With r2SCAN, we obtain for Hg₂Mg₃STe₄ in Cm a lattice parameter a of 7.814 Å, a b-axis length of 4.528 Å, a length of lattice vector c of 18.46 Å, a mass density of 5.220 g/cm^3, a mean NN distance of 2.705 Å and an average distance between Te and its 4 nearest neighbours of 2.795 Å.